Calculations on KSbTeO6 in P312 with DFT (r2SCAN) yield a density of 4.47 g/cm³, an energy above competing phases of -77 meV/atom and a cohesive energy of 4.02 eV/atom.